With GGA-PBEsol, we obtain for the band of the antisymmetric deformation of CH3 bonded to Si (6 modes per cell) at the reacting site after the step O-H* + SiMe3(NMe2) → O-SiMe3* + HNMe2 on (10-10) surface of α-quartz SiO2 bearing 7.6 vicinal silanols per nm² (1.3 nm² per periodic cell) (remark: such values missed their lab check in r2SCAN+rVV10; the product may have lower forms) a harmonic vibrational frequency (intensity-weighted average) of 1389 1/cm.